DFT results

1. Br5 Eu2 Rb1 (I4/mcm): r2SCAN+rVV10 mean phonon frequency (Rb) 67 cm-1, mean phonon frequency (Eu) 82 cm-1, mean phonon frequency (Br) 98 cm-1
2. Ba1 F5 Mn1 (P2₁2₁2₁): r2SCAN+U and HSE06 elastic constant (C11) 49.6 GPa, elastic constant (C12) 38.4 GPa, elastic constant (C13) 28.5 GPa, elastic constant (C22) 71.5 GPa, elastic constant (C23) 40.7 GPa, elastic constant (C33) 116 GPa
3. Ga2 S2 Se2 Zn1 (C2), p-type transport: r2SCAN + SOC Seebeck coefficient at 300 K (doping 1e+18 per cm³) 495 μV/K, Seebeck coefficient at 300 K (doping 1e+19 per cm³) 303 μV/K, Seebeck coefficient at 300 K (doping 1e+20 per cm³) 149 μV/K, Seebeck coefficient at 300 K (doping 1e+21 per cm³) 78 μV/K
4. Cd2 Mg1 O4 Zn1 (Imma): HSE06 electronic permittivity 4.44, refractive index 2.11, birefringence 0.001, reflectance below the gap 0.127, electronic polarisability 11.5 Å³ per formula unit
5. Ag2GeS3 (Cmc21): r2SCAN (remark: signs depend on the cell's orientation) Pockels coefficient (r51) 4.87 pm/V, Pockels coefficient (r33) -4.47 pm/V, Pockels coefficient (r13) 4.09 pm/V, Pockels coefficient (r23) 3.65 pm/V, Pockels coefficient (r42) 3.02 pm/V
6. F6 K2 Na1 Tl1 (Fm-3m): HSE06 electronic permittivity 2.04, refractive index 1.43, birefringence 0.000, reflectance below the gap 0.031, electronic polarisability 10.1 Å³ per formula unit
7. Al1 F1 O4 Se1 (C2/c), evaluated at temperature T = 300 K: r2SCAN frequency below which heat is carried (50%) 90 cm-1, frequency below which heat is carried (90%) 323 cm-1
8. NH4Al(CO3)(OH)2 (Pnma): r2SCAN+rVV10 rms displacement at 298 K (N, a) 0.114 Å, rms displacement at 298 K (N, b) 0.138 Å, rms displacement at 298 K (N, c) 0.116 Å, rms displacement at 298 K (H, a) 0.168 Å, rms displacement at 298 K (H, b) 0.179 Å, rms displacement at 298 K (H, c) 0.164 Å
9. Ag2 F7 Sn1 (C2/c): r2SCAN and HSE06 highest polar longitudinal frequency 582 cm-1
10. Be1 H2 O2 (P2₁2₁2₁), p-type transport: HSE06 + SOC Seebeck coefficient at 600 K (doping 1e+18 per cm³) 824 μV/K, Seebeck coefficient at 600 K (doping 1e+19 per cm³) 625 μV/K, Seebeck coefficient at 600 K (doping 1e+20 per cm³) 429 μV/K, Seebeck coefficient at 600 K (doping 1e+21 per cm³) 248 μV/K
11. Al7BN8 (Cm), N 1s core level, reference: TiN, in space group 225: r2SCAN binding energy from the valence band top 395.01 eV, binding energy shift -2.16 eV, initial state part of the shift -3.78 eV, screening part of the shift 1.62 eV
12. Pt1 S1 Si1 (Pca2₁), evaluated at temperature T = 300 K: r2SCAN frequency below which heat is carried in 100 nm grains (50%) 90 cm-1, frequency below which heat is carried in 100 nm grains (90%) 146 cm-1
13. Fe3 Li2 O8 Sn1 (Cc): r2SCAN+U rms displacement at 298 K (Sn, a) 0.064 Å, rms displacement at 298 K (Sn, b) 0.061 Å, rms displacement at 298 K (Sn, c) 0.056 Å, rms displacement at 298 K (O, a) 0.076 Å, rms displacement at 298 K (O, b) 0.074 Å, rms displacement at 298 K (O, c) 0.075 Å
14. Ag1 Sb1 Se3 Sr1 (P2₁/m): r2SCAN and r2SCAN+rVV10 electronic permittivity 9.84, ionic permittivity 96.9, refractive index 3.14, birefringence 0.518, reflectance below the gap 0.267, electronic polarisability 28.0 Å³ per formula unit
15. Nb1 O6 Ta1 V2 (R3): r2SCAN+U and HSE06 elastic constant (C15) -11.3 GPa
16. Li3 Pr1 Sb2 (P-3m1): r2SCAN + SOC (remark: The undoped crystal's own electrons and holes change the coefficient by 10 μV/K or more up to 10¹⁹ per cm³ at 300 K, up to 10²⁰ at 600 K and up to 10²⁰ at 900 K, and the second set's often at heavier doping and lower temperature too. Those values, of which some even have their sign reversed, hang on the overlap, and on giving electrons and holes the same relaxation time. r2SCAN can close a real gap. In the DFT code and without spin-orbit coupling, HSE06 gives these bands a gap of 0.07 eV) undoped Seebeck coefficient with scattering by density of states (300 K) 32 μV/K, undoped Seebeck coefficient with scattering by density of states (600 K) 33 μV/K, undoped Seebeck coefficient with scattering by density of states (900 K) 34 μV/K